DFT results

When a single Ir adatom on a (1×1) Ir monolayer on Cu(111) is calculated with transition-state theory on RPBE (remark: not checked against measurements; the adatom is partly embedded, or the surface buckles under it; the added element's arrangement is assumed; the prefactor is assumed, and may be tenfold off), the hopping rate per path in the easiest direction at 25 °C is 2.5e+06 s⁻¹, the hopping rate per path in the easiest direction at 100 °C is 6.1e+07 s⁻¹, the hopping rate per path in the easiest direction at 250 °C is 2.5e+09 s⁻¹ and the hopping rate per path in the easiest direction at 400 °C is 2.1e+10 s⁻¹.